Computed values

Sb4AsPTeS3 (Cm, monoclinic) by r2SCAN+D4 (remark: doubtful: it includes the strain energy of another functional's geometry) => energy of mixing from Sb4As2TeS3 and Sb4P2TeS3 in the Cm structure 5.665 meV/atom